DFT results

- MgAl2Si2, (11-20) film, about 8 Å thick (on the ordered crystal's own axes), with Sn for the outermost Al: PBEsol mean nearest-neighbor separation 2.601 Å, thickness between the outermost atoms 6.799 Å, nearest-neighbour separation between a substitutional atom and the host film 2.701 Å
- ordered Ge0.5Si0.5O2 (010) surface in Cmmm, no. 65, film thickness 6.2 Å: PBE mean nearest-neighbor separation 1.801 Å, slab thickness between the outermost nuclei 5.655 Å, separation of the closest pair of atoms 1.705 Å
- CrTaO4 in I41md, (110) surface, 4.6 Å film: r²SCAN mean nearest-neighbor separation 1.867 Å, slab thickness between the outermost nuclei 4.227 Å, separation of the closest pair of atoms 1.845 Å
- ordered Ga1.5Al0.5AsBi (010) surface in Cm, no. 8, film thickness 10.8 Å: PBE mean nearest-neighbor separation 2.558 Å, slab thickness between the outermost nuclei 9.442 Å, separation of the closest pair of atoms 2.462 Å
- intermetallic CoNiAl2, (110)-cut slab, around 8 angstroms thick, outermost aluminum swapped out for iron: PBEsol mean nearest-neighbor separation 2.397 Å, thickness between the outermost atoms 6.008 Å, nearest-neighbour separation between a substitutional atom and the host film 2.390 Å
- GaCuSSe (11-20) surface in P3m1, no. 156, film thickness 7.7 Å: PBEsol mean nearest-neighbor separation 2.320 Å, slab thickness between the outermost nuclei 6.878 Å, separation of the closest pair of atoms 2.290 Å
- intermetallic BaMnAu2 (110) surface in P4/mmm, no. 123, film thickness 9.7 Å: PBEsol mean nearest-neighbor separation 2.862 Å, slab thickness between the outermost nuclei 8.415 Å, separation of the closest pair of atoms 2.642 Å
- Rh2O3(II)-type In2O3 (100) surface, film thickness 12.0 Å: PBEsol mean nearest-neighbor separation 2.119 Å, slab thickness between the outermost nuclei 10.32 Å, separation of the closest pair of atoms 2.068 Å
- Be in P63/mmc, (11-20) surface, 13.6 Å film: PBE mean nearest-neighbor separation 2.183 Å, slab thickness between the outermost nuclei 12.27 Å, separation of the closest pair of atoms 2.157 Å
- rutile-type SiO2 (101) surface, film thickness 9.0 Å: PBEsol mean nearest-neighbor separation 1.699 Å, slab thickness between the outermost nuclei 8.482 Å, separation of the closest pair of atoms 1.644 Å
- CSi2N4 in P21/m, (010) surface, 4.1 Å film: PBEsol mean nearest-neighbor separation 1.514 Å, slab thickness between the outermost nuclei 3.422 Å, separation of the closest pair of atoms 1.261 Å
- tantalum niobium carbide Ta2Nb4C3 in C2/m, no. 12, (110) facet, film thickness 11.9 Å: LDA mean nearest-neighbor separation 2.120 Å, slab thickness between the outermost nuclei 10.79 Å, separation of the closest pair of atoms 2.040 Å
- gold copper antimonide AuCuSb2 in P-3m1, no. 164, (10-10) facet, film thickness 3.7 Å: PBEsol mean nearest-neighbor separation 2.627 Å, slab thickness between the outermost nuclei 1.910 Å, separation of the closest pair of atoms 2.623 Å
- GeSiP2 in Cm, sheet, 2 layers: PBE+D3(BJ) mean nearest-neighbor separation 2.305 Å, thickness between the outermost atoms 10.82 Å, mean interlayer distance 6.034 Å
- ordered SrHf0.5Zr0.5O3 (100) surface in I4/m, no. 87, film thickness 5.7 Å: PBEsol mean nearest-neighbor separation 2.080 Å, slab thickness between the outermost nuclei 4.745 Å, separation of the closest pair of atoms 1.917 Å
- intermetallic Pd2Ni5 (100) surface in C2/m, no. 12, film thickness 4.0 Å: PBEsol mean nearest-neighbor separation 2.397 Å, slab thickness between the outermost nuclei 2.815 Å, separation of the closest pair of atoms 2.346 Å